Simulation summary

Task: estimate the r2SCAN with half a core hole result for an O atom (of a hydroxyl; neighbours In at 2.14 Å (which has 6 O), In at 2.34 Å (6 O), In at 2.43 Å (5 O); H at 0.969 Å; 0.97 Å from the defect) at interstitial H (charge +1; as a hydroxyl; nearest metals In at 2.5 Å, In at 2.8 Å, In at 2.9 Å, In at 3.1 Å and In at 3.1 Å) in amorphous In-Ga-Zn-O (In:Ga:Zn = 3:1:1) (remark: such values missed their lab check; a learned potential made the glass).
Answer: ΔE_onset (O K-edge XAS, relative to the same atom without the defect) 2.41 eV and O K-edge XAS centroid shift vs. the same atom in the defect-free structure 1.47 eV

Task: estimate the r2SCAN with a full core hole result for an O atom (neighbours In at 2.08 Å (which has 4 O), In at 2.09 Å (5 O), In at 2.63 Å (6 O); 3.28 Å from the defect) at an O vacancy (charge 0; the missing O was bonded to 3 In and 1 Ga; nearest metals In at 1.9 Å, In at 2.2 Å, In at 2.5 Å, Ga at 3.1 Å and Ga at 3.5 Å) in amorphous ternary oxide containing indium and gallium in a mole ratio of 3 to 1 (remark: such values missed their lab check; a learned potential made the glass; it may ionize in a larger cell; includes a lasting rearrangement of the glass).
Answer: ΔE_onset (O K-edge XAS, relative to the same atom without the defect) -0.88 eV and O K-edge XAS centroid shift vs. the same atom in the defect-free structure 0.15 eV

Q: What does r2SCAN with half a core hole give for an O atom (neighbours Ga at 1.81 Å (which has 4 O), Zn at 1.86 Å (3 O), Zn at 2.03 Å (4 O); 3.14 Å from the defect) at an O vacancy (charge 0; the missing O was bonded to 1 In, 1 Ga and 1 Zn; nearest metals In at 1.6 Å, Ga at 1.7 Å, Zn at 2.2 Å, Zn at 3.0 Å and Ga at 3.6 Å) in InGaZnO4 in the amorphous state (remark: such values missed their lab check; a learned potential made the glass)?
A: The ΔE_onset (O K-edge XAS, relative to the same atom without the defect) is -0.48 eV and the O K-edge XAS centroid shift vs. the same atom in the defect-free structure is 0.05 eV.

Q: What does r2SCAN with a full core hole give for an O atom (neighbours Zn at 1.94 Å (which has 4 O), Ga at 2.06 Å (5 O), Zn at 2.12 Å (5 O), In at 2.30 Å (5 O); 3.25 Å from the defect) at an O vacancy (charge 0; the missing O was bonded to 3 In and 1 Zn; nearest metals In at 1.8 Å, Zn at 1.8 Å, In at 2.5 Å, In at 3.1 Å and Zn at 3.6 Å) in amorphous In-Ga-Zn-O (In:Ga:Zn = 4:2:3) (remark: such values missed their lab check; a learned potential made the glass)?
A: The ΔE_onset (O K-edge XAS, relative to the same atom without the defect) is 0.20 eV and the O K-edge XAS centroid shift vs. the same atom in the defect-free structure is -0.06 eV.

Q: What does r2SCAN with a full core hole give for an O atom (neighbours Zn at 1.92 Å (which has 4 O), Ga at 1.94 Å (5 O), In at 2.19 Å (5 O), In at 2.35 Å (6 O); 3.21 Å from the defect) at an O vacancy (charge +2; the missing O was bonded to 1 Ga and 2 Zn; nearest metals Zn at 2.4 Å, Ga at 2.5 Å, Zn at 2.7 Å, Zn at 3.0 Å and Zn at 3.4 Å) in amorphous In-Ga-Zn oxide (In:Ga:Zn = 5:1:3) (remark: such values missed their lab check; a learned potential made the glass; includes a lasting rearrangement of the glass)?
A: The ΔE_onset (O K-edge XAS, relative to the same atom without the defect) is -0.51 eV and the O K-edge XAS centroid shift vs. the same atom in the defect-free structure is 0.35 eV.

Q: What does r2SCAN with half a core hole give for an O atom (neighbours Ga at 1.93 Å (which has 4 O), Ga at 1.96 Å (3 O), Ga at 2.01 Å (4 O), In at 2.41 Å (5 O); 2.36 Å from the defect) at an O vacancy (charge 0; the missing O was bonded to 3 Ga; nearest metals Ga at 1.4 Å, Ga at 1.7 Å, Ga at 2.1 Å, Ga at 3.5 Å and Ga at 3.5 Å) in amorphous In-Ga-Zn-O (In:Ga:Zn = 1:3:2) (remark: such values missed their lab check; a learned potential made the glass)?
A: The ΔE_onset (O K-edge XAS, relative to the same atom without the defect) is -0.14 eV and the O K-edge XAS centroid shift vs. the same atom in the defect-free structure is -0.49 eV.

Task: estimate the LAK with a full core hole on r2SCAN geometries result for an O atom (neighbours Ga at 1.94 Å (which has 4 O), Ga at 1.98 Å (3 O), In at 2.23 Å (6 O), In at 2.41 Å (5 O); 1.71 Å from the defect) at an O vacancy (charge 0; the missing O was bonded to 1 In and 2 Ga; nearest metals Ga at 1.4 Å, In at 1.9 Å, Ga at 2.0 Å, In at 3.5 Å and In at 3.6 Å) in amorphous In-Ga-Zn-O (In:Ga:Zn = 4:1:1) (remark: such values missed their lab check; a learned potential made the glass).
Answer: ΔE_onset (O K-edge XAS, relative to the same atom without the defect) 0.17 eV and O K-edge XAS centroid shift vs. the same atom in the defect-free structure -0.29 eV

Task: estimate the r2SCAN with half a core hole result for an O atom (neighbours Zn at 2.00 Å (which has 4 O), Zn at 2.03 Å (4 O), In at 2.08 Å (4 O), In at 2.20 Å (5 O); 2.93 Å from the defect) at an O vacancy (charge 0; the missing O was bonded to 2 In and 2 Zn; nearest metals Zn at 1.8 Å, In at 1.9 Å, Zn at 2.2 Å, In at 2.5 Å and In at 2.9 Å) in amorphous In-Ga-Zn-O (In:Ga:Zn = 2:1:2) (remark: such values missed their lab check; a learned potential made the glass; it may ionize in a larger cell).
Answer: ΔE_onset (O K-edge XAS, relative to the same atom without the defect) 0.26 eV and O K-edge XAS centroid shift vs. the same atom in the defect-free structure 0.04 eV

Task: estimate the r2SCAN with a full core hole result for an O atom (neighbours Ga at 1.89 Å (which has 4 O), Zn at 1.97 Å (5 O), Zn at 2.06 Å (4 O), In at 2.63 Å (6 O); 2.02 Å from the defect) at an O vacancy (charge +2; the missing O was bonded to 2 In and 2 Zn; nearest metals Zn at 2.0 Å, In at 2.4 Å, In at 2.4 Å, Zn at 3.0 Å and Ga at 3.4 Å) in amorphous In-Ga-Zn-O (In:Ga:Zn = 1:1:2) (remark: such values missed their lab check; a learned potential made the glass; includes a lasting rearrangement of the glass).
Answer: ΔE_onset (O K-edge XAS, relative to the same atom without the defect) -0.43 eV and O K-edge XAS centroid shift vs. the same atom in the defect-free structure -0.03 eV

Q: What does r2SCAN with a full core hole give for an O atom (neighbours Ga at 1.86 Å (which has 5 O), Ga at 1.88 Å (6 O), In at 2.07 Å (4 O); 3.52 Å from the defect) at an O vacancy (charge 0; the missing O was bonded to 1 In and 3 Ga; nearest metals In at 1.5 Å, Ga at 1.6 Å, Ga at 2.7 Å, Ga at 2.7 Å and Ga at 3.1 Å) in amorphous In-Ga oxide (In:Ga = 1:1) (remark: such values missed their lab check; a learned potential made the glass; includes a lasting rearrangement of the glass)?
A: The ΔE_onset (O K-edge XAS, relative to the same atom without the defect) is 0.21 eV and the O K-edge XAS centroid shift vs. the same atom in the defect-free structure is 0.16 eV.

Task: estimate the LAK with a full core hole on r2SCAN geometries result for an O atom (of a hydroxyl; neighbours Zn at 1.94 Å (which has 4 O), Zn at 1.97 Å (4 O), Zn at 2.09 Å (4 O); H at 1.015 Å; 1.02 Å from the defect) at interstitial H (charge +1; as a hydroxyl; nearest metals Zn at 2.4 Å, Zn at 2.5 Å, Zn at 2.5 Å, Zn at 2.5 Å and In at 2.6 Å) in amorphous ternary oxide containing indium and zinc in a mole ratio of 1 to 3 (remark: such values missed their lab check; a learned potential made the glass).
Answer: ΔE_onset (O K-edge XAS, relative to the same atom without the defect) 1.91 eV and O K-edge XAS centroid shift vs. the same atom in the defect-free structure 1.23 eV

Task: estimate the LAK with a full core hole on r2SCAN geometries result for an O atom (neighbours Ga at 1.88 Å (which has 4 O), In at 2.09 Å (5 O), In at 2.18 Å (5 O), In at 2.58 Å (6 O); 2.48 Å from the defect) at an O vacancy (charge +2; the missing O was bonded to 3 In; nearest metals In at 2.3 Å, In at 2.3 Å, In at 2.5 Å, In at 3.1 Å and In at 3.2 Å) in amorphous In-Ga-Zn-O (In:Ga:Zn = 10:1:1) (remark: such values missed their lab check; a learned potential made the glass).
Answer: ΔE_onset (O K-edge XAS, relative to the same atom without the defect) -0.20 eV and O K-edge XAS centroid shift vs. the same atom in the defect-free structure 0.02 eV

Task: estimate the r2SCAN with half a core hole result for an O atom (of a hydroxyl; neighbours In at 2.15 Å (which has 6 O), In at 2.18 Å (6 O), In at 2.54 Å (6 O); H at 0.993 Å; 0.99 Å from the defect) at interstitial H (charge +1; as a hydroxyl; nearest metals In at 2.6 Å, Zn at 2.6 Å, In at 2.7 Å, In at 2.9 Å and In at 3.0 Å) in amorphous ternary oxide containing indium and zinc in a mole ratio of 1 to 1 (remark: such values missed their lab check; a learned potential made the glass; includes a lasting rearrangement of the glass).
Answer: ΔE_onset (O K-edge XAS, relative to the same atom without the defect) 1.99 eV and O K-edge XAS centroid shift vs. the same atom in the defect-free structure 2.10 eV

Task: estimate the r2SCAN with a full core hole result for an O atom (neighbours Ga at 1.85 Å (which has 4 O), Ga at 1.85 Å (4 O), Ga at 2.04 Å (6 O); 2.68 Å from the defect) at an O vacancy (charge +2; the missing O was bonded to 2 In and 1 Ga; nearest metals In at 2.4 Å, Ga at 2.6 Å, Ga at 2.8 Å, In at 3.0 Å and Ga at 3.2 Å) in amorphous In-Ga-Zn-O (In:Ga:Zn = 1:2:1) (remark: such values missed their lab check; a learned potential made the glass).
Answer: ΔE_onset (O K-edge XAS, relative to the same atom without the defect) 0.20 eV and O K-edge XAS centroid shift vs. the same atom in the defect-free structure -0.14 eV

Task: estimate the r2SCAN with a full core hole result for an O atom (neighbours Ga at 1.87 Å (which has 5 O), Ga at 1.89 Å (5 O), Ga at 1.89 Å (4 O); 2.71 Å from the defect) at an O vacancy (charge +2; the missing O was bonded to 3 Ga; nearest metals Ga at 1.9 Å, Ga at 2.1 Å, Ga at 2.3 Å, Ga at 3.0 Å and Ga at 3.1 Å) in Ga2O3 in the amorphous state (remark: such values missed their lab check; a learned potential made the glass; includes a lasting rearrangement of the glass).
Answer: ΔE_onset (O K-edge XAS, relative to the same atom without the defect) -0.31 eV and O K-edge XAS centroid shift vs. the same atom in the defect-free structure 0.16 eV